{"compound": "Al5InN6", "space_group": "P31m, No. 157", "system": "(0001) plane strained biaxially by -1.5%", "method": "HSE06", "calculated min. direct gap [eV]": 4.265}